Calculated properties

| Crystal | Symmetry | Theory | Remark | Mean electron effective mass [electron masses] |
|---|---|---|---|---|
| BaTiN₂ | I-42d, #122 | DFT (r2SCAN) | - | 1.55 |
| BeHgZnTe₃ | Imm2, #44 | GAM | - | 0.06 |
| Rb₂CsTeH | P4/mmm, #123 | mTASK | - | 0.47 |
| Zn₈SeTe₇ | P3m1, #156 | DFT-PBEsol | - | 0.12 |
| Ba₄O₃F₂ | C2/m, #12 | DFT (r2SCAN) | doubtful: two programs disagree under PBEsol | 0.58 |
| LiGaTe₂ | P-4m2, #115 | PBEsol+SOC | doubtful | 0.10 |
| Rb₂P₃N₃ | Fmmm, #69 | DFT (r2SCAN) | - | 0.34 |
| Cs₂BaCa₂Se₄ | C2/m, #12 | AM05 | - | 0.30 |